Calculated properties

At the HSE06 level, substitutional nitrogen on the oxygen site (N_{O}) in cubic Y2O3 (charge +3, spin 1, about C1 symmetry, nucleus: Y with 5 O at 2.12 to 2.28 Å and 1 N at 2.68 Å, 2.68 Å from the atom with the most spin) (remark: this charge is never the stable one; the isotropic part lacks core polarization) shows a principal ⁸⁹Y hyperfine value (smallest in size) of -0.72 MHz, a principal ⁸⁹Y hyperfine value (middle in size) of -0.80 MHz and a principal ⁸⁹Y hyperfine value (largest in size) of -4.05 MHz.